Computed values

hcp iron, Zn(Fe), 1-in-36 replacement / GGA-PBEsol (remark: doubtful: the cells may be in different spin or electronic states, so their differences needn't come from the stated change) / relative change in volume per atom 1.631 %
rhombohedral graphite (carbon), S(C), 1-in-50 replacement / r2SCAN+rVV10 (remark: doubtful: the k-mesh, or the interpolation on it, may be too coarse) / relative change in volume per atom 3.854 %
Au3 In2 Pd1 [C2/m], Ag(Au) (next to 8 Au, 3 In and 1 Pd), 1-in-18 replacement / r²SCAN / relative change in volume per atom -0.262 %
Cr3 N1 Pd1 [R-3m], Cu(Pd), 1-in-7 replacement / GGA-PBEsol (remark: doubtful) / relative change in volume per atom -0.482 %
Zn2Mo3O8 [P63mc], As substituting for O (next to 2 Mo and 1 Zn), 1 in 16 / r²SCAN (remark: doubtful: the reference from which the result counts may be unsound) / relative change in volume per atom 0.754 %
yttrium hexaboride [Pm-3m], Re(Y), 1-in-8 replacement / r²SCAN / relative change in volume per atom 0.484 %
Ni3 Se4 V1 [P-43m], Mn(V), 1-in-4 replacement / r²SCAN (remark: doubtful: the cells may be in different spin or electronic states, so their differences needn't come from the stated change) / relative change in volume per atom 0.586 %
Yb4Rh7Ge6 [Im-3m], Cu substituting for Rh (4-fold site), 1 in 14 / GGA-PBEsol / relative change in volume per atom -0.236 %
Ca1 Mo1 O6 Sc2 [R3], H(O) (4-fold site), 1-in-24 replacement / r²SCAN (remark: doubtful: the cells may differ in a second way, such as a distortion that only some of them made, so their differences needn't come from the stated change) / relative change in volume per atom 0.485 %
Ag1 Bi1 Yb1 [P63mc], Pb(Bi), 1-in-12 replacement / r²SCAN / relative change in volume per atom -0.138 %
In1 S1 Sc3 [R-3m], Ge(In), 1-in-7 replacement / r²SCAN / relative change in volume per atom -0.141 %
cupric oxide [P42/mmc], F(O), with 25% fluorine / r²SCAN (remark: doubtful) / relative change in volume per atom 4.367 %